| Crystal | Space group | Case | Method | Result |
|---|---|---|---|---|
| Cr3Si-type V3Ni | - | - | r2SCAN | shear modulus 105 GPa; Young's modulus of elasticity 268 GPa |
| Pt3Te8 | R-3 | (02-21) surface | r²SCAN+rVV10 | surface formation energy 0.5 J m-2 |